{"compound": "N dangling bond backed by two Ga and one Al, with the N replaced by O, near the Si3N4/polar Al0.25Ga0.75N interfaces", "system": "d = 1.0 Å into Al0.25Ga0.75N, interface 2: N-polar Al0.25Ga0.75N(000-1)/Si3N4", "method": "DFT-HSE06", "remark": "one site in one model; shallow levels aren't counted", "thermodynamically stable charge state for all Fermi levels in the Al0.25Ga0.75N gap [e]": 0.00}